Computed values

crystal; symmetry; case; functional; remark; CBM effective mass [m0]; measured
YPSe4; No. 2; 2D sheet, 1-layer; r2SCAN+D3(BJ); -; 0.88; -
SiSb2Te4; No. 166; 2D sheet, thickness of 2 layers; LDA; -; 0.07; -
ZnSiP2; C2; -; r2SCAN-L; -; 0.40; ZnSiP2 (I-42d): electron mass 0.11 m_e (300 K, Hall effect)
Mg3Hg2Se5; I-4m2; -; MS1; -; 0.14; -
AsSeCl; No. 156; -; rev-vdW-DF2; -; 0.28; -
SrNi2F6; No. 162; -; WC; doubtful; 4.97; -
ordered Ge0.5Si0.5O2; No. 9; -; PBEsol; -; 0.53; -
CsLaSnF6; No. 150; -; rSCAN; -; 1.86; -
Rb2AgBiCl6 (rubidium silver bismuth chloride); No. 87; -; LDA; -; 0.47; -
ZrPd2O6; No. 162; -; r2SCAN; doubtful; 0.85; -
Pt2OCl2; I41/amd; -; PBEsol; -; 1.82; -
ScSCl; No. 59; -; TASK; -; 1.24; -
ordered OsSi0.5Ge0.5; No. 4; -; TPSS; doubtful; 1.37; -
Hf2ZrS4Se2; C2; sheet, 1 layer; HSE06+D3; doubtful; 0.42; -
SbTeBr; No. 156; -; N12; -; 0.19; -
RbAgZnS2; No. 67; -; r2SCAN; -; 0.37; -
K2PbMoWO8; No. 160; -; HSE06; doubtful; 1.62; -
Pb4Sn2S2TeSe3; Amm2; -; r2SCAN; -; 1.24; -
Ga4TeSeS2; -; sheet; GLLB-SC; -; 0.24; -
FrPbBi; Imm2; -; MS1; -; 0.22; -
ordered Al0.5Ga0.5SbO4; No. 8; -; r2SCAN; -; 0.31; -
ZrSn3O8; No. 71; -; PBEsol; -; 0.27; -
MnSn4Se5; No. 79; -; r2SCAN; -; 0.24; -
KNa2VO4; No. 121; -; r2SCAN; -; 2.38; -